Calculated properties

crystal, case, theory, remark, result
CF₃COOH on beta-Si₃N₄ (0001) having 6.0 NH₂/nm² plus 6.0 NH/nm², "coverage 0.67 per nm², reacted: split into C2O2F3 (unbound) and H (on N), 1 O-H bond opened", r2SCAN+rVV10, -, net atomic (Bader) charge on the original adsorbate atoms -0.34 e; adsorption-induced vacuum level shift 1.05 eV
a-ZrSiO₄, "reaction Zr-O + H2O → Zr-OH + H-O of one molecule with one Zr-O bond, at one 1.99 Å bond picked as typical, with the attacked Zr bonded to 8 O, and the leaving O to 1 Si and 1 Zr at an angle of 160° to the bond", rev-vdW-DF2 on r2SCAN+rVV10 geometries, the same calculation in r2SCAN+rVV10 missed its lab check on reaction energies; a learned potential made the glass; other bonds change too; the search is unsure in glasses with a metal; the attacked bond doesn't fully break, reaction energy relative to the gas-phase molecule and the pristine glass (negative = exothermic) 0.99 eV